Simulation summary

Formula & Space group & Case & Functional & Remark & Result \\
\hline
Pb4SSe2Te & P2/m & +0.8% biaxial strain in the (001) plane & r2SCAN meta-GGA & - & energy relative to the unstrained cell 0.834 meV/atom; mean in-plane stress, positive in tension 0.556 GPa \\
InGaAlN3 & Pmm2 & - & PET-OMat-S (machine-learned potential) & without LO-TO splitting & top optical phonon 707 cm-1 \\
AgLiBeGeS4 & I-4, no. 82 & - & HSE06 hybrid DFT & - & energy of formation -0.76 eV/atom \\
ZrTiSe3Te & P3m1 & - & PBEsol+DMFT & - & largest lasting moment of a d shell in the paramagnet 0.079 μB; largest instantaneous moment of a d shell 1.498 μB; mass enhancement of the quasiparticles 1.098 \\
AlGaIn4NP5 & Cm, no. 8 & - & DFT (PBEsol) & - & energy of formation -0.16 eV/atom \\
Al3Ga2In2As7 & R3m, no. 160 & - & DFT-LDA & - & volume 23.7 Å³/atom \\
GaLaCO & R-3m, no. 166 & - & SevenNet-l3i5+D3(BJ) (machine-learned potential) & - & lowest optical phonon at the zone centre (negative if imaginary) 73.84 cm⁻¹ \\
Ag2CaBaAs2 & P-3m1, no. 164 & +2% biaxial strain in the (11-20) plane & BEEF-vdW & doubtful: differences from other cells or methods may come from unequal k-meshes, smearings or other settings & lowest optical phonon at the zone centre (negative if imaginary) 37.95 cm⁻¹ \\
AuPtCa2 & Amm2, no. 38 & - & r²SCAN+SOC & - & energy of formation -0.89 eV/atom \\
Ga2Ti5ZrN2 & Amm2, no. 38 & - & PET-MAD-S 1.6 (machine-learned potential) & - & bulk modulus 133 GPa \\
Ga2Se2Te & I41md & +1.5% biaxial strain in the (100) plane & DFT (PBEsol) & - & static permittivity 9.9 \\
InAuSb2 & P4mm, no. 99 & - & HSE06 hybrid DFT & - & energy of formation 0.14 eV/atom \\
LiInSb & P-3m1 & - & r2SCAN meta-GGA & - & volume 27.7 Å³/atom \\
MgScTiCSn & Pmmm, no. 47 & +0.75% uniaxial strain along [010] & HSE06 hybrid DFT & - & density of states within about 0.2 eV of the Fermi level 0.391 states/eV per atom; energy relative to the unstrained cell 0.529 meV/atom; uniaxial stress, positive in tension 1.363 GPa \\
Sn7Si & R3m & - & PET-OMat-S (machine-learned potential) & - & energy of formation 0.07 eV/atom \\
ZnPb2SSe2 & P3m1, no. 156 & - & r2SCAN meta-GGA & - & volume 31.1 Å³/atom \\
Cd2PbS3 & Imm2, no. 44 & - & MACE-MPA-0 (machine-learned potential) & - & lowest optical phonon at the zone centre (negative if imaginary) 25.62 cm⁻¹ \\
BiMg3ClI2 & Pm, no. 6 & - & LDA+SOC & - & volume 34.8 Å³/atom \\
PtPdK4S4 & Cm, no. 8 & - & revPBE0 & - & bulk modulus 34 GPa \\
CdHgSSe & R3m, no. 160 & - & PET-MAD-S 1.6 (machine-learned potential) & - & shear modulus (Hill average) 14.35 GPa; Young's modulus (Hill average) 39.35 GPa; elastic constant C11 75.54 GPa; elastic constant C12 41.75 GPa; elastic constant C13 35.91 GPa; elastic constant C33 79.62 GPa \\
Zn7Se4S2Te & Cm, no. 8 & - & Stillinger-Weber (force field) & - & transverse speed of sound in a polycrystal 2.572 km/s; elastic Debye temperature 301.9 K \\
Ge4SSeTe2 & R3m, no. 160 & -1% biaxial strain in the (0001) plane & HSE06 hybrid DFT & - & calculated band gap 0.43 eV \\
CuAlSiSe4 & I-4 & - & DFT (PBEsol) & - & shear modulus (Hill average) 29.34 GPa; Young's modulus (Hill average) 73.01 GPa; elastic constant C11 72.96 GPa; elastic constant C12 35.10 GPa; elastic constant C13 34.96 GPa \\
IrCsS2 & R-3m, no. 166 & - & DFT (PBEsol) & - & calculated band gap 1.12 eV \\